Calculated properties

Calculations on CuPr2RbSe4 (Cmcm, orthorhombic) with DFT-PBE yield a formation energy of -1.5 eV/atom.
Calculations on SnCo2Sc (Fm-3m, cubic) with DFT-PBE yield a formation energy of -0.4 eV/atom.
Calculations on Sn13Nb (Amm2, orthorhombic) with DFT-r2SCAN yield a formation energy of 0.1 eV/atom.
With r²SCAN+U, we obtain for FrPb2FeO6 (Pm) a formation energy of -1.3 eV/atom.
Calculations on Fe3MoO6 (R3) with DFT-r2SCAN yield a formation energy of -1.7 eV/atom.
With DFT-r2SCAN, we obtain for AlNiTi (Cmcm, orthorhombic) a formation energy of -0.6 eV/atom.
Calculations on wurtzite aluminium arsenide with r²SCAN+rVV10 yield a formation energy of -0.6 eV/atom. When AlAs (F-43m) is measured, the formation enthalpy is -116.3 kJ/mol (298.15 K).
Calculations on RhDySi (I41md, tetragonal) with DFT-r2SCAN yield a formation energy of -1.0 eV/atom.